Simulation summary

Formula  Case  Theory  Remark  E_seg relative to a substitutional site in bulk Rh (negative if bound) [eV]
Sn at the Σ5 (001) twist grain boundary in fcc Rh  substituting for Rh 1.1 Å from the boundary plane, one solute atom per 0.72 nm²  DFT (r2SCAN)  this method missed its lab check  -0.42